Computed values

amorphous SiO₂ with 4.1 OH/nm², reaction O-H* + HfCp(NMe2)3 → O-Hf(C5H5)(NMe2)2* + HNMe2 (HfCp(NMe2)3 = (cyclopentadienyl)tris(dimethylamido)hafnium) at a full inhibitor layer of octylphosphonic acid (bound by OctPO3H2 + OH* → PC8H18O3* + H2O; 4.1 per nm²), less one molecule per cell,, 1.45 nm² cell | optB88-vdW//r2SCAN+rVV10 (remark: not checked against measurements; one patch of a glass that a learned potential made; the reference layer relaxed to a lower form; the slab has a lower form) | ΔE_rxn (separated reactants → adsorbed products) 0.31 eV | overall energy change of reaction from isolated reactants to isolated products -0.15 eV
amorphous HfO2 with 6.7 OH per nm², reaction HfCl4 → HfCl3* + Cl* at a full inhibitor layer of benzotriazole (bound by benzotriazole + OH* → C6H4N3* + H2O; 4.2 per nm²), less one molecule per cell,, 1.19 nm² cell | optB88-vdW//r2SCAN+rVV10 (remark: not checked against measurements; one patch of a glass that a learned potential made; other bonds change too) | ΔE_rxn (separated reactants → adsorbed products) -1.26 eV
bare molybdenum(110), reaction C6H5* + H2 → C6H6 + H* at a full inhibitor layer of C6H6 (bound by C6H6 → C6H5* + ½ H2; 2.6 per nm²), 1.54 nm² cell | r2SCAN+rVV10 (remark: this method missed its lab check on layers' densities and losses) | ΔE_rxn (separated reactants → adsorbed products) -1.14 eV | overall energy change of reaction from isolated reactants to isolated products 1.15 eV | overall energy change from isolated reactants to isolated products (with annealing of the surface) 1.04 eV | energy of desorption of the volatile product 2.29 eV
bare platinum(111), reaction Hf(NMe2)4 → C8H23HfN4* + H* (by C-H scission; Hf(NMe2)4 = tetrakis(dimethylamido)hafnium) at a full inhibitor layer of butanal (bound by butanal → C4H7O* + ½ H2; 5.4 per nm²), 1.67 nm² cell | rev-vdW-DF2//r2SCAN+rVV10 (remark: not checked against measurements; a product has no bond to the surface, and might desorb; the inhibitors move aside, over an unknown barrier; the reference layer relaxed to a lower form) | ΔE_rxn (separated reactants → adsorbed products) 0.89 eV
amorphous MoO3 with 4.1 OH per nm² (a model of molybdenum's native oxide), reaction [C4H9O3P]H* + Ru(EtCp)2 → [C4H9O3P]Ru(EtCp)* + EtCpH (Ru(EtCp)2 = bis(ethylcyclopentadienyl)ruthenium) at a full inhibitor layer of butylphosphonic acid (bound by BuPO3H2 + OH* → PC4H10O3* + H2O; 3.4 per nm²), 1.46 nm² cell | r2SCAN+rVV10 (remark: not checked against measurements; a structure isn't fully relaxed; may be too low, as electrons probably enter the slab's coarsely sampled conduction band; one patch of a glass that a learned potential made) | ΔE_rxn (separated reactants → adsorbed products) 0.69 eV
amorphous TiO2 with 4.1 OH per nm², carrying the product of O-H* + Ru(chd)(CO)3 → O-Ru(CO)3(chd·H)*, reaction Ru(CO)3(chd·H)* + H2 → Ru(CO)2(chd·H)(H2)* + CO, 1.46 nm² cell | rev-vdW-DF2//r2SCAN+rVV10 (remark: not checked against measurements; one patch of a glass that a learned potential made) | ΔE_rxn (separated reactants → adsorbed products) 0.90 eV | overall energy change of reaction from isolated reactants to isolated products 1.03 eV | energy of desorption of the volatile product 0.13 eV
bare ruthenium(0001), reaction AlHMe2 → AlHMe* + Me* (AlHMe2 = hydridodimethylaluminium), 1.01 nm² cell | rev-vdW-DF2//r2SCAN+rVV10 (remark: not checked against measurements; other bonds change too) | reaction energy before product desorption, relative to the separated reactants, with the surface annealed -3.33 eV
a-Si₃N₄ (F: 4.3 nm⁻², NH: 4.3 nm⁻²), reaction Ru(dmbd)(CO)3 → Ru(dmbd)(CO)2* + CO (Ru(dmbd)(CO)3 = tricarbonyl(2,3-dimethylbutadiene)ruthenium), 1.16 nm² cell | r2SCAN+rVV10 (remark: not checked against measurements; its edge-sharing tetrahedra may be unusually reactive; one patch of a glass that a learned potential made; the slab has a lower form) | overall energy change of reaction from isolated reactants to isolated products 0.74 eV